Calculated properties

Crystal & Symmetry & System & Method & Remark & Result & experiment \\
\hline
Ca$_3$NbO$_4$ & P2/c, monoclinic & - & GGA-PBEsol & - & N(E) within ~0.4 eV of E$_F$ 0.173 states/eV per atom & - \\
4Hb-TaS$_2$ & - & (0001) plane strained biaxially by -0.5% & MVS & - & N(E) within ~0.4 eV of E$_F$ 0.494 states/eV per atom & - \\
Fe$_5$CoTe$_6$ & R-3, rhombohedral & - & PBEsol+SOC & - & N(E) within ~0.4 eV of E$_F$ 1.131 states/eV per atom; maximum site-projected spin moment 2.391 Bohr magnetons; maximum absolute local orbital moment 0.106 Bohr magnetons & - \\
Sb2Ga3BP6 & Pmm2 & - & rev-vdW-DF2 & - & N(E) within ~0.4 eV of E$_F$ 0.148 states/eV per atom & - \\
Gd$_3$ZrO & P-4m2, tetragonal & - & r²SCAN & doubtful: the cells may be in different spin or electronic states, so their differences needn't come from the stated change & N(E) within ~0.4 eV of E$_F$ 0.815 states/eV per atom; maximum site-projected spin moment 7.151 Bohr magnetons & - \\
Sn$_4$SeTe$_7$ & Cm, monoclinic & - & r²SCAN+rVV10 & - & N(E) within ~0.4 eV of E$_F$ 0.342 states/eV per atom & - \\
Ti2SSeTe2 & P3m1 & on the lattice of Hf2SSeTe2 & LDA+SOC & - & N(E) within ~0.4 eV of E$_F$ 0.706 states/eV per atom & - \\
BaSi$_2$ & P6$_3$/mmc, hexagonal & same cell size and shape as SrSi$_2$ & r²SCAN & - & N(E) within ~0.4 eV of E$_F$ 0.309 states/eV per atom; intraband plasma frequency ω$_p$ (isotropic average) 3.957 eV; in-plane Drude plasma frequency 4.121 eV; c-axis unscreened plasma energy 3.605 eV; ⟨ρλ⟩ (orientational average) 22.21 10⁻¹⁶ Ω m²; basal-plane ρλ 21.15 10⁻¹⁶ Ω m² & - \\
Ti$_3$MoGa$_2$ & P2/m, monoclinic & - & r²SCAN & - & N(E) within ~0.4 eV of E$_F$ 0.506 states/eV per atom & - \\
Sc$_6$Lu$_2$InS$_3$ & C2/m, monoclinic & - & DFT-LDA & - & N(E) within ~0.4 eV of E$_F$ 1.031 states/eV per atom & - \\
LaAl3C3 & P63/mmc & - & DFT-LDA & - & N(E) within ~0.4 eV of E$_F$ 0.230 states/eV per atom & - \\
Mg3Zn5Ge4 & P-43m & - & WC & - & N(E) within ~0.4 eV of E$_F$ 0.157 states/eV per atom & - \\
Mg$_5$CdZn$_4$Sn$_2$ & I4/mmm, tetragonal & +2.4% biaxial strain in (001), no Poisson relaxation & r²SCAN+D3(BJ) & - & N(E) within ~0.4 eV of E$_F$ 0.330 states/eV per atom; E$_{strain}$ 7.766 meV/atom; average in-plane stress (tensile positive) 2.765 GPa & - \\
CoPtCu$_{10}$ & C2/m, monoclinic & pressure: 6 GPa & r²SCAN & - & N(E) within ~0.4 eV of E$_F$ 0.335 states/eV per atom; spin polarization near E$_F$ -13.65 %; maximum site-projected spin moment 1.873 Bohr magnetons & - \\
WMn2Ga & P4/mmm & - & GGA-PBEsol & - & N(E) within ~0.4 eV of E$_F$ 0.968 states/eV per atom; spin polarization near E$_F$ -26.72 %; highest Γ-point phonon frequency of the simulation cell 287.2 cm⁻¹; maximum site-projected spin moment 0.336 Bohr magnetons & - \\
Ge$_{13}$C & I-4m2, tetragonal & (001) plane strained biaxially by -1% & GFN1-xTB (tight binding) & - & N(E) within ~0.4 eV of E$_F$ 0.101 states/eV per atom; E$_{strain}$ 1.748 meV/atom; average in-plane stress (tensile positive) -1.226 GPa & - \\
Zr$_3$TiV$_2$C$_6$ & P3m1, trigonal & - & HSE & - & N(E) within ~0.4 eV of E$_F$ 0.228 states/eV per atom & - \\
CaHfZrIr2 & I-4m2 & - & AM05 & - & N(E) within ~0.4 eV of E$_F$ 0.634 states/eV per atom & - \\
SrMgAuGe2 & I-4m2 & - & optPBE-vdW & - & N(E) within ~0.4 eV of E$_F$ 0.244 states/eV per atom & - \\
NbVF$_6$ & I4/mmm, tetragonal & - & DFT-LDA & - & N(E) within ~0.4 eV of E$_F$ 0.560 states/eV per atom; maximum site-projected spin moment 2.205 Bohr magnetons & - \\
FePt & Pmma, orthorhombic & - & HSE & - & N(E) within ~0.4 eV of E$_F$ 0.424 states/eV per atom; maximum site-projected spin moment 3.595 Bohr magnetons & FePt (CuAuI type, P4/mmm): ordered moment = 2.8 μB (for Fe, 300 K, atomically ordered) \\
TaTi$_2$Co$_9$ & P-3m1, trigonal & - & optB88-vdW & - & N(E) within ~0.4 eV of E$_F$ 1.306 states/eV per atom & - \\
Zr$_3$PdPt$_2$Zn$_3$In$_3$ & Imm2, orthorhombic & - & r²SCAN & - & N(E) within ~0.4 eV of E$_F$ 0.351 states/eV per atom & - \\
Hf$_2$Ti$_2$SSe$_7$ & P3m1, trigonal & (0001) plane strained biaxially by +2% & rVV10 & - & N(E) within ~0.4 eV of E$_F$ 0.353 states/eV per atom; E$_{strain}$ 7.012 meV/atom; average in-plane stress (tensile positive) 2.329 GPa & - \\
Ba2CaZn & Cmm2 & - & GGA-PBEsol & doubtful: it relaxed to a cell whose proportions differ from the given one's by over 8% & N(E) within ~0.4 eV of E$_F$ 1.170 states/eV per atom; highest Γ-point phonon frequency of the simulation cell 148.1 cm⁻¹ & - \\
Zr2TaRu6Sn3 & Cmmm & - & rev-vdW-DF2 & - & N(E) within ~0.4 eV of E$_F$ 0.523 states/eV per atom & - \\
Bi$_2$Rh & C2/m, monoclinic & - & WC & doubtful & N(E) within ~0.4 eV of E$_F$ 0.731 states/eV per atom & - \\
Ti$_2$Mo$_2$Se$_5$Te$_3$ & P3m1, trigonal & +3% biaxial strain in (0001), no Poisson relaxation & rVV10 & - & N(E) within ~0.4 eV of E$_F$ 0.420 states/eV per atom; E$_{strain}$ 17.77 meV/atom; average in-plane stress (tensile positive) 3.889 GPa & - \\
Y$_3$InN & Pm-3m, cubic & - & rMS-RPBEl & - & N(E) within ~0.4 eV of E$_F$ 0.379 states/eV per atom & - \\
MnFeAl$_4$ & P4/mmm, tetragonal & - & GGA-PBEsol & - & N(E) within ~0.4 eV of E$_F$ 0.519 states/eV per atom; spin polarization near E$_F$ -44.95 %; maximum site-projected spin moment 1.082 Bohr magnetons & - \\
Nb$_2$VWAl$_2$ & C2/m, monoclinic & - & HSE12s+SOC & - & N(E) within ~0.4 eV of E$_F$ 0.526 states/eV per atom & - \\
CrRu$_2$In & R-3m, rhombohedral & - & HSE & not the ground state & N(E) within ~0.4 eV of E$_F$ 0.480 states/eV per atom; spin polarization near E$_F$ -14.24 %; maximum site-projected spin moment 3.265 Bohr magnetons & - \\